DFT results

AuPd$_3$Th$_3$ [R-3, No. 148]
functional: DFT (PBE)
smallest principal plasma frequency: 2.02 eV
largest principal value of the plasma frequency tensor: 2.55 eV
v$_F$ (rms): 2.20 10⁵ m/s
ρλ product: 24.2 10⁻¹⁶ Ω m²
best-axis resistivity scaling figure of merit ρ$_0$ × λ: 19.6 10⁻¹⁶ Ω m²
ρλ along the worst axis: 27.4 10⁻¹⁶ Ω m²

TaCaN$_2$ [P6$_3$/mmc, No. 194]
functional: r2SCAN meta-GGA
smallest principal plasma frequency: 3.91 eV
largest principal value of the plasma frequency tensor: 5.67 eV
v$_F$ (rms): 6.18 10⁵ m/s
ρλ product: 11.8 10⁻¹⁶ Ω m²
best-axis resistivity scaling figure of merit ρ$_0$ × λ: 9.7 10⁻¹⁶ Ω m²
ρλ along the worst axis: 20.7 10⁻¹⁶ Ω m²

zirconium tin carbide MAX phase [P6$_3$/mmc, No. 194]
functional: r2SCAN meta-GGA
smallest principal plasma frequency: 3.33 eV
largest principal value of the plasma frequency tensor: 5.40 eV
v$_F$ (rms): 6.46 10⁵ m/s
ρλ product: 15.0 10⁻¹⁶ Ω m²
best-axis resistivity scaling figure of merit ρ$_0$ × λ: 12.4 10⁻¹⁶ Ω m²
ρλ along the worst axis: 26.6 10⁻¹⁶ Ω m²

η-Hf$_3$N$_2$
functional: r2SCAN meta-GGA
smallest principal plasma frequency: 3.22 eV
largest principal value of the plasma frequency tensor: 4.15 eV
v$_F$ (rms): 5.22 10⁵ m/s
ρλ product: 20.8 10⁻¹⁶ Ω m²
best-axis resistivity scaling figure of merit ρ$_0$ × λ: 16.9 10⁻¹⁶ Ω m²
ρλ along the worst axis: 23.6 10⁻¹⁶ Ω m²

lutetium monosilicide (LuSi) [Cmcm, No. 63]
functional: r2SCAN meta-GGA
smallest principal plasma frequency: 2.49 eV
largest principal value of the plasma frequency tensor: 6.22 eV
v$_F$ (rms): 5.76 10⁵ m/s
ρλ product: 16.0 10⁻¹⁶ Ω m²
best-axis resistivity scaling figure of merit ρ$_0$ × λ: 7.5 10⁻¹⁶ Ω m²
ρλ along the worst axis: 45.9 10⁻¹⁶ Ω m²

Cd$_3$Au$_2$KSb [P4/nmm, No. 129]
functional: r²SCAN+rVV10
smallest principal plasma frequency: 1.36 eV
largest principal value of the plasma frequency tensor: 5.10 eV
v$_F$ (rms): 8.69 10⁵ m/s
ρλ product: 26.3 10⁻¹⁶ Ω m²
best-axis resistivity scaling figure of merit ρ$_0$ × λ: 18.7 10⁻¹⁶ Ω m²
ρλ along the worst axis: 137.8 10⁻¹⁶ Ω m²

NaAg2Sb [Cmcm]
functional: r2SCAN meta-GGA
smallest principal plasma frequency: 1.40 eV
largest principal value of the plasma frequency tensor: 4.77 eV
v$_F$ (rms): 6.24 10⁵ m/s
ρλ product: 23.2 10⁻¹⁶ Ω m²
best-axis resistivity scaling figure of merit ρ$_0$ × λ: 14.2 10⁻¹⁶ Ω m²
ρλ along the worst axis: 118.7 10⁻¹⁶ Ω m²

Sc$_3$Dy$_2$S$_6$ [C2/m, No. 12]
functional: r2SCAN meta-GGA
smallest principal plasma frequency: 3.84 eV
largest principal value of the plasma frequency tensor: 4.63 eV
v$_F$ (rms): 5.86 10⁵ m/s
ρλ product: 16.6 10⁻¹⁶ Ω m²
best-axis resistivity scaling figure of merit ρ$_0$ × λ: 14.0 10⁻¹⁶ Ω m²
ρλ along the worst axis: 20.0 10⁻¹⁶ Ω m²